DFT results

With DFT-r2SCAN, we obtain for Mo (bcc) sigma-5 (310)[001] symmetric tilt boundary containing Ru (minimum-energy interstitial configuration, one solute per 0.78 nm²) (remark: this method missed its lab check) a segregation energy from a substitutional site in bulk Mo (negative if bound) of 0.89 eV.